First-principles data

## cubic ThRhAs in P-43m, #215
MS2 results
calculated band gap: 0.00 eV

## RhSnTe in P21/c, at 0.5 GPa
HSE results
calculated band gap: 0.55 eV

## monoclinic Pb3SnTe4 in C2/m, #12, biaxially strained by -1% in the (001) plane
HSE results
calculated band gap: 0.71 eV

## Ba2MoWO6 in Fm-3m
MS2 results
remark: doubtful: the cell isn't fully relaxed
calculated band gap: 0.00 eV

## monoclinic Mg2Cd5STe6 in Cm, #8, uniaxial strain ∥ [010]: -2%
HSE results
calculated band gap: 1.69 eV

## In6AlSb7 in R3m
GW (G0W0 from r²SCAN) results
calculated band gap: 0.50 eV

## tetragonal Lu4BiSbS4 in P4/mmm, #123, using the Gd4BiSbS4 cell parameters
GGA-PBEsol results
calculated band gap: 0.00 eV

## monoclinic ordered Si2Se2.5S0.5 in C2/m, #12
HSE results
calculated band gap: 0.00 eV